(001)-oriented anatase TiO2 after surface hydroxylation (4.7 × 10¹⁴ terminal OH groups/cm²), Ti atom (in I3Ti; bonded to 3 I, and to 2 O of the surface) of the adsorbed product of the step O-H* + TiI4 → O-TiI3* + HI, θ = 0.78 nm⁻²; HSE06 ΔSCF on r2SCAN+rVV10 geometries (remark: its lab check passed, but had no case like this; the real surface's full reconstruction is left out; its calibration, in a metal, may not carry over; the product may have lower forms; less sure for a transition metal in a compound); Ti 2p3/2 core ionization energy (relative to the vacuum level of the surface with no adsorbate, calibrated using one experimental peak) 462.38 eV
clean C54 TiSi2(001) surface, surface Ti atom (bonded to 8 Si, and to S of the adsorbate; level with the adsorbate-free surface's top heavy atom) beside intact adsorbed COS, θ = 0.64 nm⁻²; PBEsol ΔSCF on r2SCAN+rVV10 geometries (remark: its lab check passed, but had no case like this; the thin slab distorts; the surface is metastable, as it has a lower form; partly dissociated, with a bond stretched by over 18%; its calibration, in a metal, may not carry over); Ti 2p3/2 BE (vs. EF, one-point calibration to experiment) 453.82 eV
TiN(001)/a-Ta2O5/TiN(001) stack with 5.2 extra O atoms per nm², Ti atom (bonded to 1 O at 1.81 Å and 5 N at 2.04 to 2.23 Å; bonded to the added O; in the electrode's outer plane) at interstitial O (1.8 Å into the amorphous Ta2O5 from the electrode's outer plane) in a stack; PBEsol ΔSCF on r2SCAN geometries (remark: atoms' shifts narrowly missed their lab check; one small model of the interface; includes a wider rearrangement of the stack; atoms move off their sites); Ti 2p3/2 core-electron binding energy (CEBE) from the Fermi level, with one-line calibration to experiment 456.23 eV; Ti 2p binding energy shift with respect to the average peak position within the electrode without the defect 0.73 eV; initial-state term of the Ti 2p XPS chemical shift, measured from the mean peak position within the electrode of the model without the defect 0.37 eV; core-hole relaxation part of the Ti 2p chemical shift with respect to the average line inside the electrode in the pristine structure 0.36 eV
clean Ti(0001) surface, surface Ti atom (bonded to H and 10 Ti, and to O and C of the adsorbate; 0.1 Å above the adsorbate-free surface's top heavy atom) beside reacted acetylacetone (enol) (split into C5H7O (on Ti), O (on Ti) and H (on Ti)), θ = 0.84 nm⁻²; r2SCAN ΔSCF on r2SCAN+rVV10 geometries (remark: its lab check passed, but had no case like this; other products may be lower); Ti 2p3/2 BE (vs. EF, one-point calibration to experiment) 453.89 eV; ΔEB(Ti 2p3/2) relative to the substrate line 0.16 eV; initial-state term of ΔEB(Ti 2p3/2) relative to the substrate line 0.30 eV; core-hole screening contribution to the Ti 2p3/2 BE shift relative to the substrate signal -0.14 eV
TiN(001)/monoclinic HfO2(010)/TiN(001) capacitor, Ti atom (bonded to 5 N at 2.06 to 2.12 Å; 2.2 Å from the defect's centre; 2.1 Å into the electrode from the electrode's outer plane) at an N vacancy (4.2 Å into the electrode from the electrode's outer plane) in a stack; r2SCAN ΔSCF (remark: atoms' shifts narrowly missed their lab check; one small model of the interface; the stack has a lower, rebuilt form); Ti 2p3/2 core-electron binding energy (CEBE) from the Fermi level, with one-line calibration to experiment 454.71 eV; Ti 2p binding energy shift with respect to the average peak position within the electrode without the defect -0.38 eV
(111)-oriented TiN with one NH on every N site of the next growth layer, surface Ti atom (bonded to 3 N, and to N of the adsorbate; 0.7 Å above the adsorbate-free surface's top heavy atom) beside intact adsorbed NH2, θ = 1.08 nm⁻²; RPBE ΔSCF on r2SCAN+rVV10 geometries (remark: its lab check passed, but had no case like this; an idealized termination; its calibration, in a metal, may not carry over; at best metastable, as a reacted form is lower; a bond of the surface opens); Ti 2p3/2 BE (vs. EF, one-point calibration to experiment) 455.47 eV
clean Ir(111) surface, Ti atom (bonded to 4 I, and to 4 Ir of the surface) of intact adsorbed TiI4, θ = 0.98 nm⁻²; r2SCAN ΔSCF on r2SCAN+rVV10 geometries (remark: its lab check passed, but had no case like this; partly dissociated, with a bond stretched by over 18%; its calibration, in a metal, may not carry over; at best metastable, as a reacted form is lower; less sure for a transition metal in a compound); Ti 2p3/2 BE (vs. EF, one-point calibration to experiment) 454.53 eV
amorphous Ta2O5 with 4.7 OH per nm², Ti atom (in C9H21O3Ti; bonded to 3 O, and to 3 O of the surface) of the adsorbed product of the step O-H* + Ti(OiPr)4 → O-Ti(OiPr)3* + iPrOH, coverage 0.79 per nm²; PBEsol ΔSCF on r2SCAN+rVV10 geometries (remark: its lab check passed, but had no case like this; one small patch, and a learned potential made the glass; the surface is metastable, as it has a lower form; its calibration, in a metal, may not carry over; the product may have lower forms; less sure for a transition metal in a compound); Ti 2p3/2 core ionization energy (relative to the vacuum level of the surface with no adsorbate, calibrated using one experimental peak) 461.99 eV